| formula | space group | functional | remark | result |
|---|---|---|---|---|
| MgSc2O4 | R3m | PBEsol | - | elastic stiffness coefficient c13 96.85 GPa; elastic stiffness coefficient c33 245.2 GPa; elastic stiffness coefficient c44 56.75 GPa; Poisson's ratio (Voigt–Reuss–Hill average) 0.310; aggregate compressional wave velocity VP 8.277 km s⁻¹; transverse acoustic velocity vT in polycrystalline form 4.346 km s⁻¹ |
| Ga2ZrGe | I4/mmm, No. 139 | PBEsol | - | elastic stiffness coefficient c13 59.61 GPa; elastic stiffness coefficient c33 161.5 GPa; elastic stiffness coefficient c44 35.37 GPa; direction-averaged ωp 5.513 eV; free-carrier plasma energy in the ab plane 5.439 eV; c-axis unscreened plasma energy 5.658 eV |
| Ir2NbCd | P4/mmm, No. 123 | PBEsol | - | elastic stiffness coefficient c13 176.4 GPa; elastic stiffness coefficient c33 281.4 GPa; elastic stiffness coefficient c44 99.84 GPa; Poisson's ratio (Voigt–Reuss–Hill average) 0.335; aggregate compressional wave velocity VP 4.448 km s⁻¹; transverse acoustic velocity vT in polycrystalline form 2.215 km s⁻¹ |
| SnCu2Ni | P4/mmm, No. 123 | PBEsol | - | elastic stiffness coefficient c13 118.7 GPa; elastic stiffness coefficient c33 206.8 GPa; elastic stiffness coefficient c44 65.96 GPa; Poisson's ratio (Voigt–Reuss–Hill average) 0.341; aggregate compressional wave velocity VP 4.849 km s⁻¹; transverse acoustic velocity vT in polycrystalline form 2.384 km s⁻¹ |
| Li4SrSb2 | R-3m | PBEsol | - | elastic stiffness coefficient c13 9.46 GPa; elastic stiffness coefficient c33 67.01 GPa; elastic stiffness coefficient c44 20.26 GPa; Poisson's ratio (Voigt–Reuss–Hill average) 0.173; aggregate compressional wave velocity VP 4.240 km s⁻¹; transverse acoustic velocity vT in polycrystalline form 2.666 km s⁻¹ |
| tetragonal tin monophosphide | - | PBEsol | - | elastic stiffness coefficient c13 32.08 GPa; elastic stiffness coefficient c33 75.76 GPa; elastic stiffness coefficient c44 25.86 GPa; Poisson's ratio (Voigt–Reuss–Hill average) 0.252; aggregate compressional wave velocity VP 4.596 km s⁻¹; transverse acoustic velocity vT in polycrystalline form 2.645 km s⁻¹ |
| RhPtMo2 | P4/mmm, No. 123 | PBEsol | - | elastic stiffness coefficient c13 200.9 GPa; elastic stiffness coefficient c33 506.8 GPa; elastic stiffness coefficient c44 205.5 GPa; direction-averaged ωp 6.601 eV; free-carrier plasma energy in the ab plane 7.065 eV; c-axis unscreened plasma energy 5.559 eV |
| NaGeP | P63mc | PBEsol | - | elastic stiffness coefficient c13 18.08 GPa; elastic stiffness coefficient c33 62.49 GPa; elastic stiffness coefficient c44 17.62 GPa; Poisson's ratio (Voigt–Reuss–Hill average) 0.232; aggregate compressional wave velocity VP 4.945 km s⁻¹; transverse acoustic velocity vT in polycrystalline form 2.922 km s⁻¹ |
| LaRhH6 | R-3m | SG4 | - | elastic stiffness coefficient c13 39.32 GPa; elastic stiffness coefficient c33 109.6 GPa; elastic stiffness coefficient c44 46.28 GPa; Poisson's ratio (Voigt–Reuss–Hill average) 0.221; aggregate compressional wave velocity VP 4.842 km s⁻¹; transverse acoustic velocity vT in polycrystalline form 2.898 km s⁻¹ |
| Al3Co2 | I4/mmm, No. 139 | PBEsol | - | elastic stiffness coefficient c13 124.3 GPa; elastic stiffness coefficient c33 207.7 GPa; elastic stiffness coefficient c44 130.8 GPa; largest local spin magnetic moment μ_spin 0.563 μ_B; Poisson's ratio (Voigt–Reuss–Hill average) 0.270; aggregate compressional wave velocity VP 7.131 km s⁻¹ |
| SrHOI | P63mc | LDA | - | elastic stiffness coefficient c13 20.06 GPa; elastic stiffness coefficient c33 75.61 GPa; elastic stiffness coefficient c44 9.15 GPa; Poisson's ratio (Voigt–Reuss–Hill average) 0.333; aggregate compressional wave velocity VP 3.608 km s⁻¹; transverse acoustic velocity vT in polycrystalline form 1.805 km s⁻¹ |
| InCaSiH | P3m1, No. 156 | HISS | - | elastic stiffness coefficient c13 19.40 GPa; elastic stiffness coefficient c33 56.99 GPa; elastic stiffness coefficient c44 29.13 GPa; Poisson's ratio (Voigt–Reuss–Hill average) 0.215; aggregate compressional wave velocity VP 4.981 km s⁻¹; transverse acoustic velocity vT in polycrystalline form 3.000 km s⁻¹ |
| BiTeF | P63mc, No. 186 | PBEsol | - | elastic stiffness coefficient c13 17.46 GPa; elastic stiffness coefficient c33 26.09 GPa; elastic stiffness coefficient c44 2.91 GPa; Poisson's ratio (Voigt–Reuss–Hill average) 0.350 |
| PbGaNaO4 | I-4, No. 82 | PBEsol | - | elastic stiffness coefficient c13 29.24 GPa; elastic stiffness coefficient c33 32.68 GPa; elastic stiffness coefficient c44 17.24 GPa; Poisson's ratio (Voigt–Reuss–Hill average) 0.329; aggregate compressional wave velocity VP 3.256 km s⁻¹; transverse acoustic velocity vT in polycrystalline form 1.643 km s⁻¹ |
| Al3In2P5 | I-4m2, No. 119 | PBEsol | - | elastic stiffness coefficient c13 61.02 GPa; elastic stiffness coefficient c33 110.6 GPa; elastic stiffness coefficient c44 51.22 GPa; Poisson's ratio (Voigt–Reuss–Hill average) 0.286; empirical Vickers hardness estimate 5.942 GPa; aggregate compressional wave velocity VP 6.147 km s⁻¹ |
| Li2RbCsTe2 | P4mm, No. 99 | HSE06 | - | elastic stiffness coefficient c13 10.80 GPa; elastic stiffness coefficient c33 22.76 GPa; elastic stiffness coefficient c44 7.38 GPa; Poisson's ratio (Voigt–Reuss–Hill average) 0.253; aggregate compressional wave velocity VP 2.745 km s⁻¹; transverse acoustic velocity vT in polycrystalline form 1.578 km s⁻¹ |
| Mg4Co2Fe | I4/mmm, No. 139 | r2SCAN | doubtful: it relaxed to a cell whose proportions differ from the given one's by over 8% | elastic stiffness coefficient c13 53.15 GPa; elastic stiffness coefficient c33 93.44 GPa; elastic stiffness coefficient c44 56.82 GPa; largest local spin magnetic moment μ_spin 2.838 μ_B; Poisson's ratio (Voigt–Reuss–Hill average) 0.247; aggregate compressional wave velocity VP 5.589 km s⁻¹ |
| RuMoTaTi | P4mm, No. 99 | PBEsol | - | elastic stiffness coefficient c13 145.2 GPa; elastic stiffness coefficient c33 403.2 GPa; elastic stiffness coefficient c44 73.95 GPa; direction-averaged ωp 5.783 eV; free-carrier plasma energy in the ab plane 6.035 eV; c-axis unscreened plasma energy 5.243 eV |
| LuLaS2 | P4/mmm, No. 123 | HSE06 | - | elastic stiffness coefficient c13 26.65 GPa; elastic stiffness coefficient c33 232.4 GPa; elastic stiffness coefficient c44 20.88 GPa; Poisson's ratio (Voigt–Reuss–Hill average) 0.306 |
| TiSi5C6 | R3, No. 146 | PBEsol | - | elastic stiffness coefficient c13 105.2 GPa; elastic stiffness coefficient c33 358.7 GPa; elastic stiffness coefficient c44 122.2 GPa; Poisson's ratio (Voigt–Reuss–Hill average) 0.243; aggregate compressional wave velocity VP 10.63 km s⁻¹; transverse acoustic velocity vT in polycrystalline form 6.191 km s⁻¹ |
| CsMgAgTe2 | I-4m2 | PBEsol | - | elastic stiffness coefficient c13 13.92 GPa; elastic stiffness coefficient c33 32.49 GPa; elastic stiffness coefficient c44 11.78 GPa; Poisson's ratio (Voigt–Reuss–Hill average) 0.270; aggregate compressional wave velocity VP 2.722 km s⁻¹; transverse acoustic velocity vT in polycrystalline form 1.528 km s⁻¹ |
| BaZrN2 | I-42d | PBEsol | - | elastic stiffness coefficient c13 72.36 GPa; elastic stiffness coefficient c33 75.10 GPa; elastic stiffness coefficient c44 37.27 GPa; Poisson's ratio (Voigt–Reuss–Hill average) 0.353; aggregate compressional wave velocity VP 4.661 km s⁻¹; transverse acoustic velocity vT in polycrystalline form 2.224 km s⁻¹ |
| Cu3AgCl4 | I-42m | PBEsol | - | elastic stiffness coefficient c13 52.60 GPa; elastic stiffness coefficient c33 60.67 GPa; elastic stiffness coefficient c44 0.90 GPa; Poisson's ratio (Voigt–Reuss–Hill average) 0.473 |
| GeSn2S6 | R-3, No. 148 | rVV10 | - | elastic stiffness coefficient c13 16.02 GPa; elastic stiffness coefficient c33 33.46 GPa; elastic stiffness coefficient c44 9.68 GPa; Poisson's ratio (Voigt–Reuss–Hill average) 0.263 |
| Cd5HgTe6 | P31m | PBEsol | - | elastic stiffness coefficient c13 27.64 GPa; elastic stiffness coefficient c33 70.79 GPa; elastic stiffness coefficient c44 11.48 GPa; Poisson's ratio (Voigt–Reuss–Hill average) 0.350; aggregate compressional wave velocity VP 3.102 km s⁻¹; transverse acoustic velocity vT in polycrystalline form 1.488 km s⁻¹ |
| MoNi2 | P6/mmm | PBEsol | - | elastic stiffness coefficient c13 131.8 GPa; elastic stiffness coefficient c33 524.2 GPa; elastic stiffness coefficient c44 70.15 GPa; Poisson's ratio (Voigt–Reuss–Hill average) 0.322; aggregate compressional wave velocity VP 6.346 km s⁻¹; transverse acoustic velocity vT in polycrystalline form 3.251 km s⁻¹ |
| La2SrTe2F4 | I4/mmm, No. 139 | HISS | - | elastic stiffness coefficient c13 50.76 GPa; elastic stiffness coefficient c33 97.36 GPa; elastic stiffness coefficient c44 42.31 GPa; Poisson's ratio (Voigt–Reuss–Hill average) 0.265; aggregate compressional wave velocity VP 4.561 km s⁻¹; transverse acoustic velocity vT in polycrystalline form 2.581 km s⁻¹ |
| RhNaF6 | R-3, No. 148 | PBEsol | - | elastic stiffness coefficient c13 5.96 GPa; elastic stiffness coefficient c33 18.39 GPa; elastic stiffness coefficient c44 11.12 GPa; largest local spin magnetic moment μ_spin 1.033 μ_B; Poisson's ratio (Voigt–Reuss–Hill average) 0.115; aggregate compressional wave velocity VP 2.022 km s⁻¹ |
| Sr2Ba2As2O | I4/mmm, No. 139 | PBEsol | - | elastic stiffness coefficient c13 23.02 GPa; elastic stiffness coefficient c33 87.34 GPa; elastic stiffness coefficient c44 22.01 GPa; Poisson's ratio (Voigt–Reuss–Hill average) 0.241; aggregate compressional wave velocity VP 4.157 km s⁻¹; transverse acoustic velocity vT in polycrystalline form 2.426 km s⁻¹ |
| RuNbTi | I4mm, No. 107 | PBEsol | - | elastic stiffness coefficient c13 144.3 GPa; elastic stiffness coefficient c33 312.0 GPa; elastic stiffness coefficient c44 104.0 GPa; Poisson's ratio (Voigt–Reuss–Hill average) 0.293; aggregate compressional wave velocity VP 6.293 km s⁻¹; transverse acoustic velocity vT in polycrystalline form 3.406 km s⁻¹ |
| ZrHf2W | P4/mmm | PBEsol | - | elastic stiffness coefficient c13 102.0 GPa; elastic stiffness coefficient c33 150.0 GPa; elastic stiffness coefficient c44 54.04 GPa; direction-averaged ωp 5.774 eV; free-carrier plasma energy in the ab plane 6.330 eV; c-axis unscreened plasma energy 4.457 eV |
| La2OCl | R-3m, No. 166 | PBEsol | - | elastic stiffness coefficient c13 71.60 GPa; elastic stiffness coefficient c33 107.9 GPa; elastic stiffness coefficient c44 71.74 GPa; direction-averaged ωp 5.099 eV; free-carrier plasma energy in the ab plane 5.170 eV; c-axis unscreened plasma energy 4.955 eV |